[DFT-PBEsol] Al2ScYO6 (space group P2_1/c): ΔH_f = -3.19 eV per atom
[PET-OMAD-S (machine-learned potential)] AgLiClBr (space group P3m1), +1% biaxial strain in the (10-10) plane: E_strain = 0.325 meV/atom, average in-plane stress (tensile positive) = 0.230 GPa
[DFT-PBEsol] GaBP2 (space group P-3m1): V/N = 14.2 Å³/atom
[r²SCAN+rVV10+SOC] ZrC (space group P63/mmc), at 15 GPa: density of states at the Fermi level = 0.137 states/eV per atom
[DFT-PBEsol] Ta4Ge3C (space group P-43m) (remark: without LO-TO splitting): highest Γ-point phonon frequency = 570 1/cm
[DFT-PBEsol] NbBa2InO6 (space group P4/mmm), at 4.5 GPa: V/N = 13.8 Å³/atom
[revPBE] AlInO3 (space group R-3c): electron band mass = 0.26 m_e
[vdW-DF] ScInAlGaO6 (space group R3), -1.5% biaxial strain in the (0001) plane: harmonic mean of the directional hole effective masses = 2.063 m_e